transition-state theory on ωB97M-V//PBE0-D3(BJ) gives the gas-phase reaction InCl2(NHtBu) → InCl2(NH2) + Me2C=CH2 (remark: not checked against measurements; unsure, as CCSD(T) disagrees; spin-contaminated) a log10 of the HPL rate constant k∞ in s⁻¹ at 200 °C of -19.4, a log10 of the HPL rate constant k∞ in s⁻¹ at 300 °C of -13.6 and a log10 of the HPL rate constant k∞ in s⁻¹ at 400 °C of -9.6.
PBE0-D3(BJ)//ωB97X-D3(BJ) gives the gas-phase electron–SnH2(NH2) collision process yielding the SnH(NH2)⁺ fragment ion, a neutral H atom and 2 free electrons (remark: not checked against measurements) a thermochemical threshold at 0 K of 9.91 eV.
r²SCAN gives an O atom (bonded to 4 In and 1 Zn; to 3 In and 1 Zn without the defect; 3.00 Å from the defect) at interstitial H (charge -1; as H on metal; nearest metals In at 1.8 Å, Ga at 2.0 Å, Ga at 2.6 Å, Zn at 2.8 Å and In at 3.4 Å) in amorphous In-Ga-Zn oxide (In:Ga:Zn = 5:1:3) (remark: not checked against measurements; a learned potential made the glass; usually not the lowest form at this charge; without the cell's charged background, about 0.2 eV higher per unit of positive charge; with the core hole its sign may differ) an initial-state contribution to the O 1s binding energy shift from the average over O atoms in the defect-free film of -0.18 eV and an O 1s binding energy shift in the initial-state approximation, relative to the same atom without the defect of -0.10 eV.
r²SCAN+rVV10//rev-vdW-DF2 gives MoOCl4 adsorbed on (112)-oriented, Si-terminated tetragonal MoSi2 after prior adsorption of 19.4 Mo atoms/nm² (1.24 nm² of surface per periodic cell) (remark: the same calculation in rev-vdW-DF2 missed its lab check on clean surfaces; the surface itself rearranges; the layer rearranges into a lower form than its reference; an adsorbed state may be short-lived; it may split as it lands) a chemisorption or physisorption energy (negative if bound) of -8.50 eV.